First-principles data

With HSE06 hybrid DFT, we obtain for GaZnAgSr (R3m, No. 160) an average volume per atom of 24.5 Å^3/atom.